Computed values

| Compound | Space group | Functional | ∂E_g/∂p [meV/GPa] | Calculated band gap volume deformation potential [eV] | Calculated direct band gap deformation potential ∂E_g,dir/∂ln V [eV] | B [GPa] |
|---|---|---|---|---|---|---|
| C₁₀H₂₂Cl₂CuN₂ | C2 | r²SCAN+rVV10 | -5.4 | 0.09 | 0.03 | 15.8 |